When spinel In₂MnO₄ (-1.5% biaxial strain in the (001) plane) is calculated with PBE, the lowest zone-center optical phonon frequency (negative if imaginary) is 76.05 1/cm.

We ran PBEsol on LaBO₃ [Pnma] (at 6 GPa) and found that its lowest zone-center optical phonon frequency (negative if imaginary) is 107.2 1/cm.

We ran PET-MAD-S 1.6 (machine-learned potential) on B2Al3P4As [R3m] and found that its lowest zone-center optical phonon frequency (negative if imaginary) is 69.45 1/cm.

When ZnCdSeTe [R3m] is calculated with LDA, the lowest zone-center optical phonon frequency (negative if imaginary) is 38.93 1/cm.

When YC₂ (yttrium carbide) [P6/mmm] is calculated with PBE, the lowest zone-center optical phonon frequency (negative if imaginary) is -451.3 1/cm.

We ran PBE on rhombohedral Sb (+1.5% uniaxial strain along [11-20]) and found that its lowest zone-center optical phonon frequency (negative if imaginary) is 94.15 1/cm.

We ran MACE-MPA-0 (machine-learned potential) on Hf₄NbN₅ (hafnium niobium nitride) [R3̄m] and found that its lowest zone-center optical phonon frequency (negative if imaginary) is 69.70 1/cm.

When BaIn₂ intermetallic [P4/nmm] is calculated with RPBE, the lowest zone-center optical phonon frequency (negative if imaginary) is 49.15 1/cm.

We ran PET-MAD-S 1.6 (machine-learned potential) on ScYBN₃ [P3m1] and found that its lowest zone-center optical phonon frequency (negative if imaginary) is -530.8 1/cm.

We ran SevenNet-l3i5 (machine-learned potential) on V₃Ti₃C₄Si₂ [P3m1] and found that its lowest zone-center optical phonon frequency (negative if imaginary) is 66.95 1/cm.

We ran PBE on wurtzite CdTe [P63mc] (+3% biaxial strain in the (0001) plane, other dimensions held) and found that its lowest zone-center optical phonon frequency (negative if imaginary) is 29.65 1/cm.

We ran PET-OMat-S (machine-learned potential) on BaPI [Cc] (+2.4% biaxial strain in the (010) plane) and found that its lowest zone-center optical phonon frequency (negative if imaginary) is 14.19 1/cm.

When tetragonal SiS₂ [I4̄2d] (+0.8% biaxial strain in the (001) plane) is calculated with PBE, the lowest zone-center optical phonon frequency (negative if imaginary) is 110.3 1/cm, the average high-frequency dielectric constant is 5.038, the directionally averaged long-wavelength refractive index is 2.245 and the birefringence (ne − no) is 0.027.

We ran MACE-MPA-0 (machine-learned potential) on Zr₄Ti₃N₇ (zirconium titanium nitride) [C2/m] and found that its lowest zone-center optical phonon frequency (negative if imaginary) is 77.33 1/cm.

We ran SevenNet-l3i5 (machine-learned potential) on CdGe2Te3 [P-3m1] and found that its lowest zone-center optical phonon frequency (negative if imaginary) is -58.36 1/cm.

When InGaS₂ (indium gallium sulfide) [R3m] is calculated with r²SCAN+D3(BJ)-ATM, the lowest zone-center optical phonon frequency (negative if imaginary) is 59.40 1/cm.